| crystal | space group | functional | remark | ΔH_mix relative to YbSe (Fm3̄m) and YbS (Fm3̄m) [meV per atom] |
|---|---|---|---|---|
| ordered YbSe₀.₇₅S₀.₂₅ | Pm3̄m | r2SCAN+rVV10 | doubtful: it includes the strain energy of another functional's geometry | 13.85 |